Calculated properties

According to HSE06 on r²SCAN+rVV10 geometries, the 180° domain wall on (010) in polar orthorhombic (Pca21) ZrO2 (with the tetragonal pattern reversed and the polar layers shifted by half a cell, strained across the polar axis by 0% along a and +1.5% along b) (remark: not checked against measurements; the cell's two walls differ) has a domain-wall energy of 309.9 mJ/m² and a coherent domain-wall motion barrier per step, with O kept in its cation tetrahedron of 274.6 mJ/m².
At the r2SCAN level, the 180-degree domain wall lying in (100) in ferroelectric Pca21 Hf₀.₅Zr₀.₅O₂ (with the tetragonal pattern kept and the polar layers shifted by half a cell, cations ordered in planes that alternate along c) (remark: not checked against measurements) shows a domain-wall energy of 374.8 mJ/m², a coherent domain-wall motion barrier per step, with O kept in its cation tetrahedron of 4.2 mJ/m² and a ΔP across the domain wall with O confined to its cation tetrahedron of 103.7 μC cm⁻².
At the LDA on r²SCAN+rVV10 geometries level, the 180° domain boundary on (112̄0) in wurtzite CdS ({11-20} inversion domain boundary, biaxially strained by -3% in the plane normal to [0001]) (remark: not checked against measurements) shows a domain-wall energy of 177 mJ/m² and a domain-wall migration barrier per unit area of 150.9 mJ/m².
At the PBEsol level, the 180° domain boundary on (101̄0) in wurtzite ZnO (IDB* boundary on {10-10}, -3% equibiaxial strain ⊥ c) (remark: not checked against measurements) shows a domain-wall energy of 194.4 mJ/m², a domain-wall migration barrier per unit area of 343.4 mJ/m² and a ΔP between the adjacent domains of 197.4 μC cm⁻².